{"formula": "amorphous SiO2 with 4.1 OH per 100 Å² of surface", "case": "HfCl4 adsorbed on a full inhibitor layer of butyltrihydroxysilane (bound by Si(nBu)(OH)3 + H* → SiC4H11O2* + H2O; 2.8 per nm²), less one molecule per cell,, 1.45 nm² supercell", "xc": "optB88-vdW//r2SCAN+rVV10", "remark": "not checked against measurements; one patch of a glass that a learned potential made; the slab has a lower form", "molecular adsorption energy (negative if bound) [eV]": -1.70}